Simulation summary

Formula, Space group, Case, Functional, Remark, Result
AgIn (100) surface, "P21/m, No. 11", 13.0 Å thick film, r²SCAN, -, workfunction 4.04 eV
FI2La, "P63/mmc, No. 194", "ultrathin sheet, 1 monolayer", SevenNet-0+D3(BJ) (machine-learned potential), -, cleavage energy 0.22 J m-2
Te6Zr5, "P-3m1, No. 164", -, LDA, -, electronic density of states near the Fermi level (within about 0.4 eV) 0.631 states/eV per atom
inverse perovskite GeOSr3 (001) surface, "Pnma, No. 62", 14.1 Å thick film, GGA-PBEsol, -, slab thickness between the outermost nuclei 13.16 Å; shortest interatomic distance 2.418 Å
Cu7Pt4Rh, "P-3m1, No. 164", "Al substituting for Pt (site 2 of 2), x_Al = 25%", LDA, -, electronic density of states near the Fermi level (within about 0.4 eV) 0.565 states/eV per atom
ilmenite-type zinc metastannate, "R-3, No. 148", "Ta substituting for Zn, substitution level 1/8", r²SCAN, -, substitution energy E_sub -0.69 eV
BaGeLi2O4 (100) surface, "I-42m, No. 121", 13.4 Å thick film, r2SCAN+D3(BJ)-ATM, doubtful: it includes the strain energy of another functional's geometry, surface energy σ 1.01 J m-2
calcium-intercalated graphite (C6Ca), -, -, HSEsol, -, electronic density of states near the Fermi level (within about 0.2 eV) 0.173 states/eV per atom
CsKZn2As2, P-3m1, -, r²SCAN, -, formation energy per atom -0.59 eV/atom
Sr2AlNbO6, Fm-3m, "Se substituting for Nb, 1 in 4", r2SCAN+D3(BJ)-ATM, -, net spin magnetic moment per cell 1 μB; maximum site-projected spin moment 0.161 μB
CoMn (100) surface, "Pmma, No. 51", 5.8 Å thick film, LDA, doubtful, electronic density of states near the Fermi level (within about 0.2 eV) 1.462 states/eV per atom; electron spin polarization in an energy window around E_F -0.27 %; maximum site-projected spin moment 0.976 μB
Nb2O3S5TiV, "Cm, No. 8", -, GGA-PBEsol, -, bulk modulus B 101 GPa
Hf2ZrTiO8, Pm, "N substituting for O (site 7 of 8), 6.25% N", GGA-PBEsol, -, calculated maximum bandgap in the neighbourhood of the Fermi energy 1.647 eV; calculated energy separation between the highest filled and lowest empty states 0.097 eV
Hg3S7Zn4, "I-4m2, No. 119", "neutral Hg-site vacancy (site 1 of 2), 28-atom cell, μ_i = μ_i(pure element)", PET-OMat-S (machine-learned potential), -, energy of formation 2.39 eV
Ag3Co4Ir (11-20) surface, "P3m1, No. 156", 4.0 Å thick film, r2SCAN+rVV10, -, net magnetization 1.05 μ_B/atom
Pd2SSeTe2, -, "Cl substituting for Se in a sheet, substitution level 1/4", optPBE-vdW, -, electronic density of states near the Fermi level (within about 0.4 eV) 0.467 states/eV per atom